Computed values

1. Ba2SrAl2As4 (barium strontium aluminum arsenide) in C2/m: HSE06 hybrid DFT lattice parameter a 16.40 Å, b lattice parameter 4.187 Å, c 7.955 Å, density 4.665 g/cm3, mean nearest-neighbor separation 2.715 Å, conventional unit-cell parameter β 111.1 deg
2. Cs2K2CdP2 (cesium potassium cadmium phosphide) in R-3m: SevenNet-0 (machine-learned potential) bulk modulus K 12 GPa
3. Ag3AlGa2S6 (silver aluminum gallium sulfide) in P31m: DFT (PBEsol) average electron effective mass 0.32 m_e
4. ordered Ge1.75Si0.25C in P3m1, neutral antisite silicon on the germanium sublattice (site 3 of 7), 36-atom cell, from the pure elements: BEEF-vdW (remark: doubtful: it includes the strain energy of another functional's geometry) formation enthalpy -0.72 eV
5. intermetallic Ba2MgAu in R3m, (11-20) surface, 19.0 Å film: HISS DOS within ~0.2 eV of E_F 0.760 states/eV per atom
6. Ge1 Hg1 K2 Se4 in I-42m, (100) surface, 15.9 Å film: HISS ionisation energy 6.38 eV
7. intermetallic MgPd2Au5 in Pbam, neutral antisite gold on the palladium sublattice, 32-atom cell: HSE06 hybrid DFT DOS within ~0.4 eV of E_F 0.215 states/eV per atom
8. Br3 Cl1 Cs2 Hg1 in Immm, (100) surface, 5.4 Å film: DFT (PBEsol) calculated minimum direct energy gap 2.458 eV